## monoclinic CuCdHgGaSe4 (C2, #5)
HSE results
remark: doubtful: it includes the strain energy of another functional's geometry
E_mix (ref. CuHg2GaSe4 and CuCd2GaSe4, both I-42m): -0.111 meV/atom